{"compound": "Ba2SnPbZr4O12", "space_group": "Amm2", "method": "MACE-MPA-0 (machine-learned potential)", "remark": "doubtful: the cell and its end members may not have kept one structure", "mixing energy relative to BaPbZr2O6 and BaSnZr2O6 in the Pmm2 structure [meV/atom]": -3.295}